Simulation summary

crystal	space group	system	theory	remark	zinc-67 hyperfine interaction along the principal axis of weakest coupling [MHz]	⁶⁷Zn principal hyperfine coupling constant (intermediate in magnitude) [MHz]	zinc-67 hyperfine interaction along the principal axis of strongest coupling [MHz]
monoclinic InGaZnO4 (IGZO)	P2/m	Al_Zn-N_O, Ga and Zn ordered in rows, charge +1, spin 1/2, on the O site with 2 Ga and 2 Zn at a mean 2.03 Å, about Cs symmetry, nucleus: Zn with 4 O at 1.93 to 2.03 Å, 2.55 Å from the atom with the most spin	DFT-HSE06	the isotropic part lacks core polarization	-11.6	-17.6	-17.8
ZnO (zinc(II) oxide)	-	Si_Zn-V_Zn, charge +2, spin 1, about Cs symmetry, nucleus: Zn with 4 O at 1.94 to 2.00 Å, 2.0 Å from the atom with the most spin, mean of 2 alike, the higher in isotropic coupling's size of 2 such	DFT-HSE06	the isotropic part lacks core polarization	-8.89	-9.39	-12.2
Si (silicon)	-	Zn_Si-F_i, charge 0, spin 1/2, about Cs symmetry, nucleus: Zn with 1 F at 2.07 Å and 3 Si at 2.32 to 2.51 Å, part of the defect, 2.51 Å from the atom with the most spin	DFT-HSE06	the isotropic part lacks core polarization	-6.16	-40.7	-43.0